DFT results

am-InGaZnO<sub>4</sub>, Ga atom (bonded to 4 O; 3.35 Å from the defect) at an O vacancy (charge +2; the missing O was bonded to 1 Ga and 2 Zn; nearest metals Zn at 2.3 Å, Zn at 3.0 Å, Ga at 3.4 Å, Zn at 3.5 Å and Ga at 3.6 Å) by LAK on r2SCAN geometries (remark: such values missed their lab check; a learned potential made the glass; includes a lasting rearrangement of the glass) => ⁷¹Ga quadrupole coupling C_Q (eQV_zz/h) 8.3 MHz
dried a-SiO<sub>2</sub> with strained, exposed Si atoms and 1.4 free OH groups per nm², P atom (bonded to 3 H, and to Si of the surface) of intact adsorbed PH3, at a coverage of 0.69/nm² by PBEsol ΔSCF on r2SCAN+rVV10 geometries (remark: its lab check passed, but had no case like this; one small patch, and a learned potential made the glass; the surface is metastable, as it has a lower form) => P 2p3/2 core-electron binding energy (CEBE) from the adsorbate-free substrate's vacuum level on a scale anchored to one measured line 138.42 eV
the reaction NbH2Cp2* → NbHCp2* + H* on Si-terminated NbSi2(10-12) by rev-vdW-DF2 (remark: this method puts whole depositions too far uphill) => ΔE<sub>rxn</sub> (species adsorbed separately) -0.07 eV
HfSiO4 in I41/amd, Ta on Hf's site by G₀W₀@r2SCAN + r2SCAN relaxation energies (remark: spin-orbit coupling matters here, and is left out; less sure for a partly filled d or f shell; the host's gap may be too narrow; not converged with the cell's size; not checked against measurements) => (+/0) defect level above the top of the valence band 5.09 eV
monoclinic HfO<sub>2</sub>(-111) ALD starting surface with 2.3 terminal hydroxyls and 2.3 bridging hydroxyls (OH) per nm², reaction O-H* + O-Hf(C5H5)(NMe2)2* → (O)2Hf(C5H5)(NMe2)* + HNMe2 (later ligand exchange; following O-H* + HfCp(NMe2)3 → O-Hf(C5H5)(NMe2)2* + HNMe2; the grafted Hf is bonded to two O of the surface), surface cell area 1.31 nm² by RPBE//r2SCAN+rVV10 (remark: not checked against measurements) => E<sub>rxn</sub> to fully separated products -0.44 eV, pre-desorption reaction energy (to adsorbed products) -0.18 eV, desorption energy of the gaseous product -0.27 eV
one Ne atom on free-standing graphene with a divacancy whose 4 rim atoms are replaced by O by transition-state theory on rev-vdW-DF2 on r2SCAN+rVV10 geometries (remark: not checked against measurements; rough, by a factor of ten or more; no tunnelling) => log10 of the crossing frequency in s⁻¹ through a single pore from the gas at 1 bar, 25 °C -40.0, log10 of the crossing frequency in s⁻¹ through a single pore from the gas at 1 bar, 400 °C -14.4
monoclinic ZrO<sub>2</sub>, substitutional Te impurity at the O site (TeO), oxygen site having 3 zirconium neighbours, mean distance 2.09 Å, excess of spin-up over spin-down worth 0 μB at charge 0 and 1 μB at charge -1 by DD-r2SCAN + one-dimensional multiphonon theory with HSE06 coupling (remark: from an extrapolated curve; near or past the s-wave limit, so it only shows fast capture; such values missed their lab check badly, and real capture can be far faster) => direct NMP electron capture cross section, 300 K, charge state 0 8.5e-14 cm²
amorphous Si<sub>3</sub>N<sub>4</sub> surface with 4.3 F atoms and 4.3 NH groups per nm², reaction N-H* + SiMe3(NMe2) → N-SiMe3* + HNMe2 (SiMe3(NMe2) = (dimethylamino)trimethylsilane), 1.16 nm² slab cell, gas phase at 10 Pa by transition-state theory on rev-vdW-DF2//r2SCAN+rVV10 (remark: this method missed its lab check on sticking probabilities; its edge-sharing tetrahedra may be unusually reactive; one patch of a glass that a learned potential made; the slab has a lower form) => log10 of the net rate per site in s⁻¹ at 150 °C, for this reaction in the absence of competing ones -8.6, log10 of the net rate per site in s⁻¹ at 250 °C, for this reaction in the absence of competing ones -7.4, log10 of the net rate per site in s⁻¹ at 350 °C, for this reaction in the absence of competing ones -6.5, log10 of the net rate per site in s⁻¹ at 450 °C, for this reaction in the absence of competing ones -5.9
3C-SiC in F-43m, cubic, B–B complex (BSi–BSi), energetically preferred configuration in each charge state by hybrid DFT (HSE06) (remark: the pair may not be bound; not checked against measurements) => (−/2−) defect level above the top of the valence band 1.19 eV, pressure coefficient of the energy separation from the VBM up to the (-1/-2) level -11 meV/GPa, d(E<sub>C</sub> − E<sub>T</sub>)/dp, -1/-2 level 8 meV/GPa
two-atom system of uncharged Kr and Mo in free space, lowest-energy state found, zero impact parameter, as a function of c.m. collision energy by scalar-relativistic MP2 (remark: not checked against measurements) => minimum approach distance at an energy of 1 eV 2.414 angstrom, minimum approach distance at an energy of 10 eV 1.750 angstrom, minimum approach distance at an energy of 30 eV 1.466 angstrom, minimum approach distance at an energy of 100 eV 1.159 angstrom, minimum approach distance at an energy of 300 eV 0.900 angstrom, minimum approach distance at an energy of 1000 eV 0.640 angstrom
Mo in Im-3m, interstitial He at the 1/2⟨111⟩ edge dislocation, Burgers vector 1/2⟨111⟩, line along ⟨112⟩, glide plane (110), one defect per 7.7 Å of line by DFT-PBEsol => He nearest-neighbour distance at the dislocation core 1.77 angstrom, net charge of He at the dislocation core from Löwdin population analysis 0.17 e, separation between the most favourable binding site and the centre of the dislocation core 1.4 angstrom, excess Voronoi volume of its most stable site in the clean dislocation core 6.8 %
the reaction CH3C(C)C(CH3)CO* → CH2C(C)C(CH3)CO* + H* on Ru(10-15) by rev-vdW-DF2 (remark: not checked against measurements) => ΔE<sub>rxn</sub> (species adsorbed separately) -0.57 eV